Simulation summary

rev-vdW-DF2 predicts that the reaction CNC(CH3)NC* → CH3CNC* + CN* on Ru(10-15) has a r(C···N) of the scissile bond in the transition structure of 1.90 angstrom, a magnitude of the TS imaginary frequency with the slab atoms held fixed of 426 cm^-1, a net atomic Bader charges summed over the adsorbate in the transition state of -1.39 e and a ZPE correction to the forward barrier of -0.06 eV.